{"compound": "hexagonal ordered Cd₀.₅Zn₀.₅O", "space_group": "P6₃/mmc, No. 194", "method": "DFT-r2SCAN", "E_f [eV atom⁻¹]": -1.18}